crystal, case, theory, remark, result
undercoordinated C atom with three Si neighbours near the interface of 4H-SiC/SiO2 on the polar faces of the 4H-SiC, "0.8 Å into the 4H-SiC from interface 2, the C face, (000-1), of 4H-SiC against SiO2, total charge 0, reaction: C-H + H2O → C-OH + H2", HSE06 hybrid DFT, one path at one site in one model; an end point may not be fully relaxed; the reactants have a lower arrangement; not checked against measurements, reactant-state energy measured from the neutral passivated site and a gas-phase H2O molecule at infinite separation 0.14 eV
Si DB with Si_2O backbonding near the Al2O3/Si(001) interface, "0.6 Å into the Si from interface 1, the upper (001) face of Si against Al2O3, total charge 0, reaction: Si-H + H2O → Si-OH + H2", RPBE, one path at one site in one model; not checked against measurements, reactant-state energy measured from the neutral passivated site and a gas-phase H2O molecule at infinite separation 0.51 eV; E(TS) w.r.t. isolated passivated site (q = 0) + gas-phase H2O 1.73 eV; final-state energy E_FS measured from the neutral passivated site and gas-phase H2O at infinite separation 0.53 eV
threefold-coordinated Si atom bonded to two Ge and one O close to the interface between a HfO2/SiO2 bilayer and Si0.75Ge0.25(001) epitaxially strained to Si, "0.4 Å into the Si0.75Ge0.25 from interface 4, the lower (001) face of Si0.75Ge0.25 against SiO2, total charge 0, reaction: Si-H + H2O → Si-OH + H2", RPBE, one path at one site in one model; not checked against measurements, reactant-state energy measured from the neutral passivated site and a gas-phase H2O molecule at infinite separation -0.67 eV; E(TS) w.r.t. isolated passivated site (q = 0) + gas-phase H2O 1.61 eV
SiO2 layer on Si(001), "Si dangling bond (backed by three Si, a model of the Pb1 centre) near the interface, 0.6 Å into the Si from interface 2, total charge 0, reaction: Si-H + H2O → Si-OH + H2", r2SCAN+rVV10, one path at one site in one model; not checked against measurements, reactant-state energy measured from the neutral passivated site and a gas-phase H2O molecule at infinite separation -0.24 eV; E(TS) w.r.t. isolated passivated site (q = 0) + gas-phase H2O 1.26 eV
silicon dangling bond with back bonds to two oxygen atoms and one silicon atom near the interface of SiO2 with Si0.75Ge0.25(110) strained to match the silicon lattice, "1.4 Å into the amorphous SiO2 from interface 1, total charge 0, reaction: Si-H + H2O → Si-OH + H2", r2SCAN+rVV10, one path at one site in one model; not checked against measurements, reactant-state energy measured from the neutral passivated site and a gas-phase H2O molecule at infinite separation -0.62 eV; E(TS) w.r.t. isolated passivated site (q = 0) + gas-phase H2O 1.03 eV
Si2N2O on Si(001), "Si dangling bond (backed by three Si, a centre of the Pb family) near the interface, 0.8 Å into the Si from interface 1, total charge 0, reaction: Si-H + H2O → Si-OH + H2", r2SCAN meta-GGA, one path at one site in one model; the bonds that change differ from those named; not checked against measurements, reactant-state energy measured from the neutral passivated site and a gas-phase H2O molecule at infinite separation 0.00 eV; E(TS) w.r.t. isolated passivated site (q = 0) + gas-phase H2O 2.06 eV; final-state energy E_FS measured from the neutral passivated site and gas-phase H2O at infinite separation -0.23 eV